Formula	System	Method	Er–F nearest-neighbour bond length for charge +1 [angstrom]	off-centre displacement of the Er atom at charge +1 [angstrom]	Er–F nearest-neighbour bond length for charge 0 [angstrom]	off-centre displacement of the Er atom at charge 0 [angstrom]
cubic calcium fluoride	Er_{Ca} defect	DFT-HSE06	2.27	0.00	2.28	0.17